Computed values

crystal & symmetry & method & formation enthalpy [eV atom⁻¹] \\
\hline
BaMg$_{3}$Al$_{2}$Si$_{2}$O$_{10}$F$_{2}$ & C2 & DFT-HSE06 & -3.20 \\
CoNi$_{2}$Si$_{6}$ & C2/c & DFT-PBEsol & -0.53 \\